- tetragonal Cu6ZnFe2Sn3S12(105) surface [I-4]: r2SCAN meta-GGA (remark: may be polar) surface energy σ 0.51 J/m²
- trigonal Y2O2Se [P-3m1]: TASK calculated TASK lowest direct band gap minus fundamental band gap 0.53 eV
- rhombohedral MgNbN2 [R-3m]: r2SCAN meta-GGA net spin moment 0.00 Bohr magnetons per atom
- Y3As2Se [Immm], (103) surface: r2SCAN meta-GGA surface energy σ 0.71 J/m²